DFT results

zinc on the hafnium site near the interface of a-HfO2 on a-InGaZn4O7, 5.9 Å into the amorphous HfO2 from interface 1, at a site bonded to 6 O, Fermi level at the VBM of amorphous InGaZn4O7, against hcp Zn and hcp Hf by r2SCAN meta-GGA (remark: one site in one model; includes a wider rearrangement of the stack; not converged with the cell's size; not checked against measurements) -> formation energy (charge 0) 9.44 eV